| Crystal | Space group | Case | Method | Remark | Result |
|---|---|---|---|---|---|
| NaLiZnS2 | I-4m2 | - | PBEsol | - | lowest zone-center optical phonon frequency (negative if imaginary) 44.53 1/cm; average high-frequency dielectric constant 4.868; orientationally averaged refractive index in the long-wavelength limit 2.206; extraordinary minus ordinary refractive index -0.117 |
| trigonal Ga₃InN₃As | #156 | - | GFN1-xTB (tight binding) | - | lowest zone-center optical phonon frequency (negative if imaginary) 42.04 1/cm |
| isoferroplatinum (FePt₃) | - | - | PBEsol | not the ground state | lowest zone-center optical phonon frequency (negative if imaginary) 109.9 1/cm |
| tetragonal BaTiO3 | P4mm | +3% biaxial strain in the (100) plane, other dimensions held | rigid-ion Morse (force field) | doubtful | lowest zone-center optical phonon frequency (negative if imaginary) 173.5 1/cm |